We ran r2SCAN on an ordered alloy with Be on 1 of 16 Si sites in Si (space group Fd-3m) (neutral Si15Be cell of symmetry F-43m, in shear on (111) along [11-2], other stresses relaxed) and found that its strain energy (at 42% shear strain) is 321.4 meV/atom.

We ran r2SCAN on an ordered alloy with Y substituting for 1 of 4 Al atoms in AlN (space group #186) (wurtzite structure, neutral Al3YN4 cell of symmetry P3m1, Y fills whole (0001) planes, in tension along [0001], other stresses relaxed) and found that its strain energy (at 1% tensile strain) is 1.0 meV/atom, its strain energy (at 2.5% tensile strain) is 6.5 meV/atom, its strain energy (at 5% tensile strain) is 26.4 meV/atom, its strain energy (at 7.5% tensile strain) is 59.2 meV/atom, its strain energy (at 10% tensile strain) is 103.3 meV/atom and its strain energy (at 12.5% tensile strain) is 156.0 meV/atom.

We ran r2SCAN on cubic AsGa (space group #216) (in shear on (111) along [-1-12], other stresses relaxed) and found that its strain energy (at 1.4% shear strain) is 0.6 meV/atom, its strain energy (at 3.5% shear strain) is 3.5 meV/atom, its strain energy (at 7% shear strain) is 14.6 meV/atom, its strain energy (at 10.5% shear strain) is 33.3 meV/atom, its strain energy (at 14% shear strain) is 60.3 meV/atom and its strain energy (at 17.5% shear strain) is 95.4 meV/atom.

We ran r2SCAN on SiO2 (space group P3121) (α-quartz structure, in shear on (01-11) along [-12-1-3], other stresses relaxed) (remark: the indices depend on the axes' setting, which may be turned 180° about c from the usual one) and found that its strain energy (at 42% shear strain) is 263.4 meV/atom, its strain energy (at 43% shear strain) is 277.6 meV/atom, its strain energy (at 43.8% shear strain) is 289.8 meV/atom, its strain energy (at 44.6% shear strain) is 304.1 meV/atom and its strain energy (at 45.5% shear strain) is 312.8 meV/atom.

We ran r2SCAN on cubic Mo (space group #229) (in shear on (110) along [1-11], other stresses relaxed) and found that its strain energy (at 1.4% shear strain) is 1.3 meV/atom, its strain energy (at 3.5% shear strain) is 8.1 meV/atom, its strain energy (at 7% shear strain) is 32.4 meV/atom, its strain energy (at 10.5% shear strain) is 70.5 meV/atom, its strain energy (at 14% shear strain) is 119.2 meV/atom and its strain energy (at 17.5% shear strain) is 174.1 meV/atom.

When cubic Cu (space group #225) (in uniaxial strain normal to (100), lateral lattice held) is calculated with r2SCAN (remark: past the first instability in r2SCAN), the strain energy (at 18% tensile strain) is 170.2 meV/atom, the strain energy (at 21% tensile strain) is 220.0 meV/atom, the strain energy (at 21.8% tensile strain) is 232.6 meV/atom, the strain energy (at 22.5% tensile strain) is 245.7 meV/atom, the strain energy (at 24% tensile strain) is 272.4 meV/atom and the strain energy (at 27% tensile strain) is 327.5 meV/atom.